r²SCAN+D3(BJ) run on CdMoO6Te (P-421m), sheet, 2 layers finished: electron affinity = 4.88 eV
SevenNet-l3i5 (machine-learned potential) run on K2LiNaO12Ta4 (Amm2) (remark: doubtful: the cell and its end members may not have kept one structure) finished: energy of mixing from KLiTa2O6 and KNaTa2O6 in the Pmm2 structure = 2.428 meV/atom
DFT-PBEsol run on C3Hf2Zr(10-10) surface (P-3m1), 5.7 Å film finished: work function = 4.11 eV
DFT-PBE run on alpha-LiFeO2-type InLiO2(0 0 1) surface, 4.8 Å film finished: electron affinity = 4.63 eV
MS2 run on C3NbTaTi (P3m1) finished: density of states within about 0.4 eV of the Fermi level = 0.319 states/eV per atom
DFT-r2SCAN run on Ni3Sn2Bi2 (C2/m), (001) surface, 5.2 Å film finished: density of states within about 0.2 eV of the Fermi level = 0.552 states/eV per atom
LAK run on B1 FRb finished: theoretical band gap = 6.20 eV [expt.: band gap = 10.0 eV (approximate value)]
DFT-PBE run on ordered Sc0.75Ga0.25N (Pm) finished: lattice constant a = 4.544 Å, lattice constant b = 3.622 Å, lattice constant c = 6.363 Å
PW91 run on CHf2Sn MAX phase (P63/mmc) (remark: doubtful) finished: density of states within about 0.4 eV of the Fermi level = 0.363 states/eV per atom
HSE06@PBE run on zinc-blende SZn(1 1 0) surface (F-43m), 3.8 Å film finished: theoretical band gap = 4.00 eV [expt.: bulk SZn (β, F-43m): band gap = 3.6 eV (0 K)]
PBE+D3(BJ) run on Ge3Mg2O8, (100) film, about 10 Å thick (on the ordered crystal's own axes) finished: electron affinity = 2.30 eV
DFT-PBE run on Ge5PbSi4 (I-4), point defect O_{i}^{×}, 30-atom cell finished: theoretical widest gap near the Fermi level = 0.344 eV, theoretical gap between filled and empty levels = 0.344 eV
PBE+D3(BJ) run on Ag2CuIn (I-4m2) finished: density of states within about 0.2 eV of the Fermi level = 0.288 states/eV per atom, mean Fermi velocity = 12.45 10⁵ m/s
PBE+rVV10L run on CsCl-type BeCo finished: net magnetic moment = 0.18 μB per atom
DFT-PBE run on HfZrSn2N4Cl4, sheet (remark: doubtful) finished: electron affinity = 5.97 eV
PBE+U run on CdCl2-type CoCl2 (R-3m), sheet, 1 layer finished: work function = 7.08 eV
DFT-PBE run on β-NiS(11-20) surface, 9.4 Å film finished: work function = 5.15 eV
DFT-HSE06 run on Ta2Nb3N5 (C2), As substituting for N (site 1 of 3), 10% As finished: theoretical widest gap near the Fermi level = 0.233 eV, theoretical gap between filled and empty levels = 0.233 eV
DFT (LDA) run on InAlNSb (R3m), (11-20) surface, 5.8 Å film finished: surface energy = 0.59 J/m²
DFT-PBEsol run on fluorite-type AuIn2(1 1 1) surface, 15.1 Å film finished: mean distance to the nearest neighbour = 2.831 Å, distance between the film's outermost nuclei = 13.27 Å, shortest distance between two atoms = 2.827 Å
rev-vdW-DF2 run on O4Pb3Sn (I4mm), sheet, 1 layer (remark: doubtful) finished: electron affinity = 2.84 eV
DFT (LDA) run on orthorhombic GaLiS2(1 0 0) surface, 9.8 Å film finished: electron affinity = 3.88 eV
DFT-PBE run on BaCu2O2 (I41/amd) finished: formation energy = -1.37 eV per atom
WC run on CuLiO2(1 0 0) surface (C2/m), 7.5 Å film finished: surface energy = 0.45 J/m²
DFT-PBEsol run on ordered Sn0.5Si0.5O2 (P2), point defect Va_{O}^{×} (site 4 of 6), 36-atom cell finished: theoretical widest gap near the Fermi level = 2.840 eV, theoretical gap between filled and empty levels = 2.840 eV
DFT-PBE run on wurtzite MgTe, point defect Va_{Mg}^{×}, under -0.75% of biaxial strain in the (0001) plane, 36-atom cell (remark: doubtful) finished: net spin moment of the cell = 2 μB
DFT-PBEsol run on Cs2FN (Imm2) finished: volume = 25.4 Å³ per atom
DFT-PBE run on Cu(0 0 1) surface, 10.7 Å film finished: work function = 4.17 eV [expt.: work function = 4.59 eV (fcc, single crystal, (001) face)]
r²SCAN+SOC run on CNZr2 (P4/mmm), point defect N_{C}^{×}, 32-atom cell finished: density of states within about 0.4 eV of the Fermi level = 0.252 states/eV per atom
MACE-MPA-0+D3(BJ) (machine-learned potential) run on MgCd3Zn4O8 (P3m1) finished: formation energy = -1.54 eV per atom
MACE-MPA-0 (machine-learned potential) run on ordered Hf0.5Ti0.5O2 (P21/c) finished: volume = 11.7 Å³ per atom
rSCAN run on MnP-type GePt(1 0 0) surface, 8.7 Å film (remark: doubtful: it includes the strain energy of another functional's geometry) finished: surface energy = 1.45 J/m²